First-principles data

compound & space group & theory & p-type doping limit relative to the valence band maximum [eV] \\
\hline
AlGaTe2 & R3m & the study of doping limits (r2SCAN+rVV10, against HSE06's band edges) & -0.72 \\